Calculated properties

compound; system; functional; remark; shortest Cu-Al distance (adsorbate Cu, surface Al) [Å]; shortest bond from adsorbate Cu to surface Cu [Å]
atomic Cu adsorbed on Al-terminated θ-CuAl2(001) precovered with 8.2 Cl per nm²; 1.46 nm² cell; rev-vdW-DF2; "the surface itself rearranges; an adsorbed atom has sunk below the surface"; 2.35; 2.64